trigonal ScCoBi7 (P3); r2SCAN+rVV10; formation energy -0.11 eV per atom
Ni4AlPSe4 (P-3m1); r2SCAN+rVV10; density 5.88 g/cm³; energy above competing phases 36 meV/atom; cohesive energy 4.31 eV/atom